{"compound": "MoSSe", "system": "2D sheet, +1% biaxial strain in its plane", "method": "DFT (r2SCAN)", "E_vac − E_VBM [eV]": 5.78}
{"compound": "GeBi₂Se₂Te₂", "system": "2D sheet", "method": "DFT (r2SCAN)", "remark": "doubtful", "E_vac − E_VBM [eV]": 4.56}
{"compound": "MnPS₃", "system": "2D sheet, -0.75% biaxial strain in its plane", "method": "DFT (PBE)", "E_vac − E_VBM [eV]": 5.22}
{"compound": "SnBiSbTe₄", "system": "2D sheet", "method": "PBE+D3(BJ)", "remark": "doubtful", "E_vac − E_VBM [eV]": 4.93}
{"compound": "SbInSeTe₂", "system": "2D sheet", "method": "DFT (r2SCAN)", "remark": "doubtful", "E_vac − E_VBM [eV]": 5.07}
{"compound": "NiBr₂", "system": "2D sheet", "method": "DFT (PBEsol)", "E_vac − E_VBM [eV]": 5.75}
{"compound": "HfSe₂", "system": "2D sheet, +1% biaxial strain in its plane", "method": "BLYP", "E_vac − E_VBM [eV]": 6.14}
{"compound": "TaNbSe₂S₂I₄", "system": "2D sheet, +3% uniaxial strain in its plane, at right angles to a shortest lattice vector, other dimensions held", "method": "DFT (LDA)", "E_vac − E_VBM [eV]": 5.30}
{"compound": "InS", "system": "2D sheet, on the lattice of InSe", "method": "HSEsol", "E_vac − E_VBM [eV]": 6.74}
{"compound": "Mo2S3Se", "system": "sheet, +0.5% biaxial strain in its plane", "method": "SCAN", "remark": "doubtful", "E_vac − E_VBM [eV]": 6.18}
{"compound": "WSeTe", "system": "2D sheet", "method": "hybrid DFT (HSE06)", "E_vac − E_VBM [eV]": 5.13}
{"compound": "GeSSe", "system": "2D sheet, -1% biaxial strain in its plane", "method": "HSE06+D3(BJ)", "remark": "doubtful", "E_vac − E_VBM [eV]": 6.14}
{"compound": "ordered WSe₁.₅S₀.₅", "system": "2D sheet", "method": "WC", "E_vac − E_VBM [eV]": 5.28}
{"compound": "ZrMoS4", "system": "sheet, +2.4% biaxial strain in its plane", "method": "optB88-vdW", "E_vac − E_VBM [eV]": 6.31}
{"compound": "HfW₂S₃Se₃", "system": "2D sheet", "method": "DFT (r2SCAN)", "remark": "doubtful", "E_vac − E_VBM [eV]": 5.82}
{"compound": "TlBr", "system": "2D sheet, +3.2% biaxial strain in its plane", "method": "PW91", "E_vac − E_VBM [eV]": 5.70}
{"compound": "Sb₂SeTe₂", "system": "2D sheet, -1.5% biaxial strain in its plane", "method": "PBE+D3(BJ)", "remark": "doubtful", "E_vac − E_VBM [eV]": 4.73}
{"compound": "CdMg₅O₆", "system": "2D sheet", "method": "DFT (PBEsol)", "remark": "doubtful", "E_vac − E_VBM [eV]": 4.99}
{"compound": "RuNiCl6", "system": "sheet, +0.5% biaxial strain in its plane", "method": "DFT (LDA)", "E_vac − E_VBM [eV]": 6.27}
{"compound": "ordered Ge₀.₅Sn₀.₅Se₂", "system": "2D sheet, on the lattice of ZrSnSe4", "method": "DFT (PBE)", "E_vac − E_VBM [eV]": 5.95}
{"compound": "HfZrN₂Br₂", "system": "2D sheet", "method": "DFT (PBE)", "E_vac − E_VBM [eV]": 6.06}
{"compound": "CaCl₂", "system": "2D sheet, -3% uniaxial strain in its plane, at right angles to a shortest lattice vector", "method": "r2SCAN+D3(BJ)", "E_vac − E_VBM [eV]": 8.62}
{"compound": "Sc₂SSeTe", "system": "2D sheet", "method": "DFT (r2SCAN)", "remark": "doubtful", "E_vac − E_VBM [eV]": 5.99}
{"compound": "ordered InSe₀.₅S₀.₅", "system": "2D sheet, +2.4% biaxial strain in its plane", "method": "HSE06@PBE", "remark": "doubtful", "E_vac − E_VBM [eV]": 6.57}